DFT results

Formula  Method  Result
Fm-3m Al (100)/I41/a BaWO4 (001)  r2SCAN+rVV10  minimum interfacial distance 1.99 Å; interface dipole (ID) 1.71 eV
Fd-3m ZrMo2 (111)/P42/mnm MgSb2O6 (101)  r2SCAN+rVV10  minimum interfacial distance 2.00 Å; interface dipole (ID) -1.59 eV
P4/mbm Mo3B2 (100)/P4/nmm NaMgAs (001)  r2SCAN+rVV10  minimum interfacial distance 2.59 Å; interface dipole (ID) 2.33 eV
R-3m SrSn2As2(0001) on P42/mnm MgF2(100)  r2SCAN+rVV10  minimum interfacial distance 3.03 Å; interface dipole (ID) -0.134 eV
P63/mmc Nb4AlC3(0001) on Pna21 MgSiN2(010)  r2SCAN+rVV10  minimum interfacial distance 2.09 Å; interface dipole (ID) 1.25 eV
P42/mnm IrO2 (100)/Fm-3m BaF2 (110)  r2SCAN+rVV10  minimum interfacial distance 2.01 Å; interface dipole (ID) 3.51 eV
Pbam Y4C5 (010)/Fm-3m SrS (100)  r2SCAN+rVV10  minimum interfacial distance 2.61 Å; interface dipole (ID) 0.0774 eV
Pnma Ru4Si3 (001)/P63mc AlN (10-10)  r2SCAN+rVV10  minimum interfacial distance 1.82 Å; interface dipole (ID) 0.751 eV
Pm-3n Nb3Pt(100) on Pna21 MgSiN2(010)  r2SCAN+rVV10  minimum interfacial distance 2.07 Å; interface dipole (ID) 0.266 eV
P63/mmc V2AlC(0001) on Fd-3m C(111)  r2SCAN+rVV10  minimum interfacial distance 2.05 Å
Cmcm SrSn(010) on Fm-3m MgO(100)  r2SCAN+rVV10  minimum interfacial distance 2.62 Å; interface dipole (ID) 0.629 eV
P-3m1 NiTe2 (0001)/I-42d CuAlTe2 (110)  r2SCAN+rVV10  minimum interfacial distance 2.65 Å; interface dipole (ID) -0.0963 eV